Calculated properties

MoAlB4 [P6/mmm]; DFT (r2SCAN); formation energy: -0.17 eV per atom
Ti10O13N3 [#63]; DFT (r2SCAN); formation energy: -2.93 eV per atom
scandium oxide bromide [#87]; r2SCAN+rVV10; formation energy: -3.01 eV per atom
HgGa2Te2 (mercury gallium telluride) [#187]; r2SCAN+rVV10; formation energy: -0.28 eV per atom
Nb4VO5 (niobium vanadium oxide) [#99]; r2SCAN+U; formation energy: -2.20 eV per atom
Bi2Ge4Se7 [#166]; r2SCAN+D4; formation energy: -0.27 eV per atom
Ca4RuSi (calcium ruthenium silicide) [#129]; DFT (PBEsol); formation energy: -0.32 eV per atom
CaV4O11 (calcium vanadium oxide) [#63]; DFT (r2SCAN); formation energy: -2.65 eV per atom
NiSeS [P3m1]; r2SCAN+rVV10; formation energy: -0.34 eV per atom
KYSnS4 [P-1]; HSEsol; formation energy: -1.40 eV per atom
Sc3MgAl7Ge (scandium magnesium aluminum germanide) [#47]; DFT (r2SCAN); formation energy: -0.45 eV per atom
PdO2 [P42/mnm]; hybrid DFT (HSE06); formation energy: -0.20 eV per atom
Mn4CoPd3 [Im-3m]; DFT (r2SCAN); formation energy: -0.36 eV per atom
Pt3S4 (platinum sulfide) [#69]; r2SCAN+rVV10; formation energy: -0.17 eV per atom
Ba3AlO4 [I4/mcm]; DFT (r2SCAN); formation energy: -2.85 eV per atom
ordered Mg0.75Zn0.25S [#215]; DFT (r2SCAN); formation energy: -1.47 eV per atom
delta-gallium monoselenide [#186]; HSE06+D3; formation energy: -0.67 eV per atom; vs expt.: GaSe (phase not stated): formation enthalpy -145 kJ/mol (single crystal, 298.15 K, combustion and synthesis calorimetry)
Na2SiC2O4F6 [#164]; r2SCAN+rVV10; formation energy: -2.49 eV per atom
Ti-Cu-Cd compound Ti6CuCd [#200]; DFT (r2SCAN); formation energy: 0.00 eV per atom
ordered CsBa0.25Sr0.75AsO3 [#1]; DFT (r2SCAN); formation energy: -2.17 eV per atom
ordered In0.25Al0.75As [#31]; r2SCAN+rVV10; formation energy: -0.54 eV per atom
Tb2Au2Sn [P4/mbm]; DFT (r2SCAN); formation energy: -0.94 eV per atom
Li2GeSe3 [#59]; DFT (r2SCAN); formation energy: -0.83 eV per atom
ordered Hf0.2Ti0.8N [#87]; DFT (r2SCAN); formation energy: -1.91 eV per atom